Calculated properties

| Compound | System | Theory | Remark | Result |
|---|---|---|---|---|
| β-Si3N4(0001) with 6.0 OH and 6.0 NH per nm² | trimethoxy(propyl)silane adsorbed, 1.50 nm² cell | transition-state theory on ωB97M-V//r2SCAN+rVV10 | not checked against measurements; the slab has a lower form | Ea(molecular desorption, 250 °C) in the Arrhenius rate law 1.02 eV; log10 of the molecular desorption rate constant in s⁻¹ at 150 °C 7.2; log10 of the molecular desorption rate constant in s⁻¹ at 250 °C 9.6; log10 of the molecular desorption rate constant in s⁻¹ at 350 °C 11.2; log10 of the molecular desorption rate constant in s⁻¹ at 450 °C 12.3 |
| chlorinated monoclinic HfO2(-111), with 2.3 terminal Cl and 6.9 bridging Cl per nm² | (cyclopentadienyl)tris(dimethylamido)hafnium adsorbed, 1.31 nm² cell | transition-state theory on optB88-vdW//r2SCAN+rVV10 | not checked against measurements; includes the strain of a crowded layer | Ea(molecular desorption, 250 °C) in the Arrhenius rate law 0.83 eV; log10 of the molecular desorption rate constant in s⁻¹ at 150 °C 9.0; log10 of the molecular desorption rate constant in s⁻¹ at 250 °C 10.9; log10 of the molecular desorption rate constant in s⁻¹ at 350 °C 12.2; log10 of the molecular desorption rate constant in s⁻¹ at 450 °C 13.1 |
| a-SiO2 slab with 4.1 surface OH per nm² | H2 adsorbed on a full inhibitor layer of butanoic acid (bound by nPrCOOH + OH* → C4H7O2* + H2O; 3.4 per nm²), 1.45 nm² of surface per supercell | transition-state theory on optB88-vdW//r2SCAN+rVV10 | r2SCAN+rVV10 missed its lab check on layers' densities and losses; one patch of a glass that a learned potential made; the slab has a lower form | Ea(molecular desorption, 250 °C) in the Arrhenius rate law 0.08 eV; log10 of the molecular desorption rate constant in s⁻¹ at 150 °C 11.8; log10 of the molecular desorption rate constant in s⁻¹ at 250 °C 12.0; log10 of the molecular desorption rate constant in s⁻¹ at 350 °C 12.1; log10 of the molecular desorption rate constant in s⁻¹ at 450 °C 12.2 |
| amorphous WO3 slab with a surface OH density of 4.1 per nm², modeling the native oxide on tungsten | tricarbonyl(1,3-cyclohexadiene)ruthenium adsorbed, 1.46 nm² of surface per supercell | transition-state theory on optB88-vdW//r2SCAN+rVV10 | not checked against measurements; one patch of a glass that a learned potential made | Ea(molecular desorption, 250 °C) in the Arrhenius rate law 0.78 eV; log10 of the molecular desorption rate constant in s⁻¹ at 150 °C 8.5; log10 of the molecular desorption rate constant in s⁻¹ at 250 °C 10.3; log10 of the molecular desorption rate constant in s⁻¹ at 350 °C 11.5; log10 of the molecular desorption rate constant in s⁻¹ at 450 °C 12.3 |
| clean tungsten (110) surface | tetrakis(dimethylamido)hafnium adsorbed on a full inhibitor layer of imidazole (bound by imidazole → C3H3N2* + ½ H2; 6.1 per nm²), 1.48 nm² of surface per supercell | transition-state theory on optB88-vdW//r2SCAN+rVV10 | not checked against measurements; with estimated vibrations | Ea(molecular desorption, 250 °C) in the Arrhenius rate law 0.75 eV; log10 of the molecular desorption rate constant in s⁻¹ at 150 °C 10.2; log10 of the molecular desorption rate constant in s⁻¹ at 250 °C 11.9; log10 of the molecular desorption rate constant in s⁻¹ at 350 °C 13.0 |
| clean copper (111) surface | bis(cyclopentadienyl)dimethylhafnium adsorbed on a full inhibitor layer of 3-hexyne (bound by hexyne → C6H9* + ½ H2; 2.7 per nm²), less one molecule per cell,, 1.48 nm² of surface per supercell | transition-state theory on optB88-vdW//r2SCAN+rVV10 | not checked against measurements; with estimated vibrations | Ea(molecular desorption, 250 °C) in the Arrhenius rate law 1.04 eV; log10 of the molecular desorption rate constant in s⁻¹ at 150 °C 5.3; log10 of the molecular desorption rate constant in s⁻¹ at 250 °C 7.7; log10 of the molecular desorption rate constant in s⁻¹ at 350 °C 9.3 |
| bare noncrystalline Al2O3 | bis(ethylbenzene)molybdenum adsorbed, 1.11 nm² of surface per supercell | transition-state theory on optB88-vdW//r2SCAN+rVV10 | not checked against measurements; crowded by its periodic images; includes a rearrangement of the surface; one patch of a glass that a learned potential made | Ea(molecular desorption, 250 °C) in the Arrhenius rate law 1.85 eV; log10 of the molecular desorption rate constant in s⁻¹ at 150 °C -3.0; log10 of the molecular desorption rate constant in s⁻¹ at 250 °C 1.3; log10 of the molecular desorption rate constant in s⁻¹ at 350 °C 4.1; log10 of the molecular desorption rate constant in s⁻¹ at 450 °C 6.2 |
| OH-terminated hexagonal La2O3(0001) at a coverage of 10.0 OH nm⁻² | bis(ethylcyclopentadienyl)ruthenium adsorbed on a full inhibitor layer of aniline (bound by aniline + OH* → C6H6N* + H2O; 3.3 per nm²), 1.20 nm² of surface per supercell | transition-state theory on r2SCAN+rVV10 | not checked against measurements; the slab has a lower form; the surface has many forms, and lower ones may exist; with estimated vibrations | Ea(molecular desorption, 250 °C) in the Arrhenius rate law 0.67 eV; log10 of the prefactor of molecular desorption in s⁻¹ at 250 °C 18.2; log10 of the molecular desorption rate constant in s⁻¹ at 150 °C 10.2; log10 of the molecular desorption rate constant in s⁻¹ at 250 °C 11.8; log10 of the molecular desorption rate constant in s⁻¹ at 350 °C 12.8 |
| Si(100)-(2×1), with one NH2 and one H on each dimer, and every NH2 on the same side of the row | HfCl4 adsorbed, 1.18 nm² cell | transition-state theory on ωB97M-V//r2SCAN+rVV10 | not checked against measurements | Ea(molecular desorption, 250 °C) in the Arrhenius rate law 1.92 eV; log10 of the molecular desorption rate constant in s⁻¹ at 150 °C -4.5; log10 of the molecular desorption rate constant in s⁻¹ at 250 °C -0.1; log10 of the molecular desorption rate constant in s⁻¹ at 350 °C 2.8; log10 of the molecular desorption rate constant in s⁻¹ at 450 °C 5.0 |
| clean TiN(100) surface | Mo(CO)6 adsorbed on a full inhibitor layer of 1,2,4-triazole (bound by triazole → C2H2N3* + ½ H2; 5.6 per nm²), 1.78 nm² of surface per supercell | transition-state theory on optB88-vdW//r2SCAN+rVV10 | not checked against measurements; with estimated vibrations | Ea(molecular desorption, 250 °C) in the Arrhenius rate law 0.63 eV; log10 of the molecular desorption rate constant in s⁻¹ at 150 °C 8.9; log10 of the molecular desorption rate constant in s⁻¹ at 250 °C 10.4; log10 of the molecular desorption rate constant in s⁻¹ at 350 °C 11.3 |
| clean rhodium (111) surface | MoO2Cl2 adsorbed on a full inhibitor layer of aniline (bound by aniline → C6H6N* + ½ H2; 3.0 per nm²), 0.99 nm² of surface per supercell | transition-state theory on optB88-vdW//r2SCAN+rVV10 | not checked against measurements; its electronic state is in doubt; r2SCAN+rVV10's magnetism here may be an artefact; with estimated vibrations | Ea(molecular desorption, 400 °C) in the Arrhenius rate law 0.94 eV; log10 of the molecular desorption rate constant in s⁻¹ at 250 °C 7.9; log10 of the molecular desorption rate constant in s⁻¹ at 400 °C 10.0; log10 of the molecular desorption rate constant in s⁻¹ at 550 °C 11.3 |
| clean ruthenium (0001) surface | H2O adsorbed on a full inhibitor layer of CF3COOH (bound by CF3COOH → C2O2F3* + ½ H2; 6.3 per nm²), 1.57 nm² of surface per supercell | transition-state theory on r2SCAN+rVV10 | this method missed its lab check on layers' densities and losses | Ea(molecular desorption, 250 °C) in the Arrhenius rate law 1.22 eV; log10 of the prefactor of molecular desorption in s⁻¹ at 250 °C 17.2; log10 of the molecular desorption rate constant in s⁻¹ at 150 °C 2.7; log10 of the molecular desorption rate constant in s⁻¹ at 250 °C 5.4; log10 of the molecular desorption rate constant in s⁻¹ at 350 °C 7.3; log10 of the molecular desorption rate constant in s⁻¹ at 450 °C 8.7 |
| Mo(110), with half a layer of O in threefold hollows (2×1) | HfCl4 adsorbed on a full inhibitor layer of aniline (bound by aniline → C6H6N* + ½ H2; 3.9 per nm²), 1.82 nm² cell | transition-state theory on r2SCAN+rVV10 | not checked against measurements; with estimated vibrations | Ea(molecular desorption, 250 °C) in the Arrhenius rate law 0.49 eV; log10 of the prefactor of molecular desorption in s⁻¹ at 250 °C 17.4; log10 of the molecular desorption rate constant in s⁻¹ at 150 °C 11.5; log10 of the molecular desorption rate constant in s⁻¹ at 250 °C 12.7 |
| non-crystalline RuO2 skin on Ru(0001) carrying 3.8 OH groups per nm² (native oxide of ruthenium, modelled) | H2O adsorbed on a full inhibitor layer of (dimethylamino)trimethylsilane (bound by SiMe3(NMe2) + H* → SiC3H9* + C2H7N; 2.5 per nm²), 1.57 nm² of surface per supercell | transition-state theory on rev-vdW-DF2//r2SCAN+rVV10 | r2SCAN+rVV10 missed its lab check on layers' densities and losses; its electronic state is in doubt; one patch of a glass that a learned potential made | Ea(molecular desorption, 250 °C) in the Arrhenius rate law 0.67 eV; log10 of the molecular desorption rate constant in s⁻¹ at 150 °C 9.2; log10 of the molecular desorption rate constant in s⁻¹ at 250 °C 10.7; log10 of the molecular desorption rate constant in s⁻¹ at 350 °C 11.8; log10 of the molecular desorption rate constant in s⁻¹ at 450 °C 12.5 |
| OH-terminated wurtzite ZnO(0001) with a bridging hydroxyl density of 5.6 nm⁻² | HfCl4 adsorbed on a full inhibitor layer of (dimethylamino)trimethylsilane (bound by SiMe3(NMe2) + H* → SiC3H9* + C2H7N; 2.8 per nm²), less one molecule per cell,, 1.44 nm² of surface per supercell | transition-state theory on HSE06-D3(BJ)//r2SCAN+rVV10 | not checked against measurements; the polar slab has an unscreened field; with estimated vibrations | Ea(molecular desorption, 250 °C) in the Arrhenius rate law 3.86 eV; log10 of the molecular desorption rate constant in s⁻¹ at 150 °C -28.1; log10 of the molecular desorption rate constant in s⁻¹ at 250 °C -19.3; log10 of the molecular desorption rate constant in s⁻¹ at 350 °C -13.3 |
| amorphous Ta2O5 (4.7 OH per nm²) after chemisorption of Mo(PhEt)2 as O-Mo(PhEt)(PhEt·H)* at O-H* sites, with no ligand released | H2 adsorbed, 1.27 nm² of surface per supercell | transition-state theory on rev-vdW-DF2//r2SCAN+rVV10 | not checked against measurements; includes a rearrangement of the surface; one patch of a glass that a learned potential made; the precursor's own reaction is doubtful; the slab has a lower form | Ea(molecular desorption, 250 °C) in the Arrhenius rate law 0.22 eV; log10 of the molecular desorption rate constant in s⁻¹ at 150 °C 10.4; log10 of the molecular desorption rate constant in s⁻¹ at 250 °C 10.9; log10 of the molecular desorption rate constant in s⁻¹ at 350 °C 11.2; log10 of the molecular desorption rate constant in s⁻¹ at 450 °C 11.5 |